Computed values

Ga<sub>5</sub>AlN<sub>6</sub> (Pmm2, no. 25), Ge incorporated on the Ga sublattice (site 1 of 3), 1 of 20 replaced
functional: DFT-PBEsol
calculated widest gap near the Fermi level: 1.960 eV
calculated gap between filled and empty levels: 0.000 eV

silicon ditelluride, Al incorporated on the Si sublattice in a sheet, 1 of 8 replaced
functional: PET-OMAD-S (machine-learned potential)
substitution energy: -0.71 eV

MgCd<sub>2</sub>S<sub>3</sub> (Cm, no. 8), neutral Cd vacancy (site 2 of 4), supercell size: 36 atoms, reference: pure elements
functional: LAK
remark: doubtful: it includes the strain energy of another functional's geometry
defect formation energy: 4.95 eV

PdNiIn<sub>4</sub> (Fmmm, no. 69), neutral Pd vacancy, supercell of 24 atoms
functional: r2SCAN+rVV10
density of states within about 0.4 eV of the Fermi level: 0.423 states/eV per atom

MgLa<sub>2</sub>Pd<sub>3</sub>As<sub>4</sub> (P-4m2, no. 115), neutral Pd vacancy (4-fold site), supercell size: 40 atoms, reference: pure elements
functional: r2SCAN-L
remark: doubtful: it includes the strain energy of another functional's geometry
defect formation energy: 1.02 eV

InAlPSb (P222<sub>1</sub>, no. 17)
functional: DFT-HSE06
lattice constant a: 6.016 Å
lattice constant b: 6.023 Å
lattice constant c: 6.000 Å

Pd<sub>2</sub>PtSn<sub>2</sub> (Cmc2<sub>1</sub>, no. 36), (100) slab, slab thickness = 8.6 Å
functional: HISS
density of states within about 0.2 eV of the Fermi level: 0.368 states/eV per atom

Zr<sub>5</sub>Sn<sub>3</sub>P (P6<sub>3</sub>/mcm, no. 193), Cd incorporated on the Sn sublattice, 1 of 12 replaced
functional: BEEF-vdW
density of states within about 0.4 eV of the Fermi level: 0.596 states/eV per atom

Ga<sub>4</sub>N<sub>3</sub>As (Pm, no. 6), neutral As vacancy (site 1 of 2), supercell size: 32 atoms, reference: pure elements
functional: DFT-PBEsol
defect formation energy: -0.34 eV

PtIn2 (Fm-3m), Fe substituting for In, 1 in 16
functional: DFT-r2SCAN
lattice constant a: 6.374 Å
mean distance from the doped site to its 4 nearest neighbours: 2.668 Å
change in volume per atom: -1.390 %

CaO4Cl2, neutral Cl vacancy in a sheet, 28-atom cell
functional: HISS
remark: doubtful
electron affinity: 1.93 eV

Li<sub>9</sub>BiSb<sub>2</sub> (Immm, no. 71), (001) slab, slab thickness = 13.9 Å
functional: DFT (LDA)
remark: doubtful: it includes the strain energy of another functional's geometry
surface energy: 0.62 J/m2